Ag2SiSSe2 (space group Cmc21) by HSE => E_form -0.4 eV per atom
delafossite AgScO2 (space group R-3m) by RPA@r²SCAN => E_form -2.5 eV per atom